Crystal, Symmetry, Case, Method, Remark, Result, experiment
NbSnAs, P4/nmm, -, LDA, -, density of states within about 0.2 eV of the Fermi level 0.389 states/eV per atom, -
tetragonal Fe3Ir, "P4/mmm, #123", "biaxially strained by +3.6% in the (001) plane, cell otherwise fixed", r2SCAN, -, density of states within about 0.2 eV of the Fermi level 0.439 states/eV per atom; spin polarisation near the Fermi level -43.25 %; largest spin moment on one atom 3.234 μB, -
orthorhombic Na4Si3Ge, "Pmm2, #25", -, AM05, -, density of states within about 0.2 eV of the Fermi level 0.268 states/eV per atom, -
Ni3CuAl2, P3m1, +1.2% biaxial strain in the (11-20) plane, HISS, -, "density of states within about 0.2 eV of the Fermi level 0.361 states/eV per atom; energy relative to the unstrained cell 2.946 meV/atom; mean in-plane stress, positive in tension 3.129 GPa", -
tetragonal Cu3SbSe4, "I-42m, #121", under uniaxial strain of -1% in the [001] direction, AM05, -, "density of states within about 0.2 eV of the Fermi level 0.389 states/eV per atom; energy relative to the unstrained cell 0.233 meV/atom; uniaxial stress, positive in tension -0.316 GPa", -
tetragonal Ba2Au3Al4As, "P-4m2, #115", -, PBEsol, -, density of states within about 0.2 eV of the Fermi level 0.563 states/eV per atom; shear modulus (Hill average) 27.83 GPa; Young's modulus (Hill average) 74.14 GPa; elastic constant C11 114.8 GPa; elastic constant C12 45.86 GPa; elastic constant C13 59.83 GPa, -
tetragonal Fe5Tl, "P4/mmm, #123", -, PBEsol, doubtful, density of states within about 0.2 eV of the Fermi level 1.069 states/eV per atom; magnetocrystalline anisotropy (positive for an easy axis) -0.057 meV/atom; magnetocrystalline anisotropy per volume (positive for an easy axis) -0.714 MJ/m³, -
hexagonal W2Ir3Ni3, "P-6m2, #187", -, PBEsol, -, density of states within about 0.2 eV of the Fermi level 0.763 states/eV per atom, -
WAu5, P-62m, -, r2SCAN, -, density of states within about 0.2 eV of the Fermi level 0.574 states/eV per atom, -
YCu2Sn2, P4/nmm, "+2% biaxial strain in the (001) plane, other dimensions held", rMS-RPBEl, doubtful, density of states within about 0.2 eV of the Fermi level 0.323 states/eV per atom, -
rhombohedral Mn2Co4AlGe, "R-3m, #166", -, optPBE-vdW, -, density of states within about 0.2 eV of the Fermi level 0.414 states/eV per atom; spin polarisation near the Fermi level 89.74 %; largest spin moment on one atom 2.852 μB, -
trigonal Sn2TiS3Te3, "P3m1, #156", using the Sn2ZrS3Te3 cell parameters, LDA, doubtful, density of states within about 0.2 eV of the Fermi level 0.334 states/eV per atom, -
Ni3P2, P-4m2, on the lattice of Rh3P2, vdW-DF-cx, -, density of states within about 0.2 eV of the Fermi level 0.756 states/eV per atom, -
tetragonal BaYMn4P4, "P4/mmm, #123", under 4.5 GPa, PBEsol, -, density of states within about 0.2 eV of the Fermi level 0.746 states/eV per atom; spin polarisation near the Fermi level -29.15 %; largest spin moment on one atom 1.322 μB; magnetocrystalline anisotropy (positive for an easy axis) 0.087 meV/atom; magnetocrystalline anisotropy per volume (positive for an easy axis) 0.913 MJ/m³; orbital moment of the most magnetic element 0.013 μB, -
trigonal Fe3Ir2Ni5, "P3m1, #156", using the Fe3Co2Ni5 cell parameters, PBEsol, -, density of states within about 0.2 eV of the Fermi level 1.306 states/eV per atom; spin polarisation near the Fermi level -9.36 %; largest spin moment on one atom 2.238 μB, -
monoclinic Cs2N2F, "C2/m, #12", -, MS1, -, density of states within about 0.2 eV of the Fermi level 0.526 states/eV per atom, -
trigonal MgLaNi2Al2, "P-3m1, #164", -, LAK, -, density of states within about 0.2 eV of the Fermi level 0.603 states/eV per atom, -
trigonal NbSi2O6, "P-31m, #162", under uniaxial strain of -0.75% in the [0001] direction, BLYP, -, density of states within about 0.2 eV of the Fermi level 0.610 states/eV per atom, -
ZrNbSi2Bi2, P4mm, -1.2% uniaxial strain along [001], mBEEF, doubtful, density of states within about 0.2 eV of the Fermi level 0.305 states/eV per atom, -
RbMnS2, I-4m2, -, LDA, not the ground state, density of states within about 0.2 eV of the Fermi level 0.907 states/eV per atom; mean Fermi velocity 2.647 10⁵ m/s; largest spin moment on one atom 0.000 μB, -
hexagonal Pd3Co, "P6_3/mmc, #194", -, WC, -, density of states within about 0.2 eV of the Fermi level 1.409 states/eV per atom; spin polarisation near the Fermi level -72.64 %; largest spin moment on one atom 2.147 μB, "Pd3Co (phase not stated): ordered moment 2 μB (for Co, neutron diffraction)"
orthorhombic LaIrPb2, "Cmcm, #63", -, HISS, -, density of states within about 0.2 eV of the Fermi level 0.378 states/eV per atom, -
trigonal Hf3B2N, "P-3m1, #164", under uniaxial strain of +2.4% in the [0001] direction, HSE06, -, "density of states within about 0.2 eV of the Fermi level 0.270 states/eV per atom; energy relative to the unstrained cell 6.882 meV/atom; uniaxial stress, positive in tension 6.833 GPa", -
cubic Sc2IrCu, "Fm-3m, #225", -, r²SCAN+SOC, -, density of states within about 0.2 eV of the Fermi level 0.516 states/eV per atom; mean Fermi velocity 4.721 10⁵ m/s, -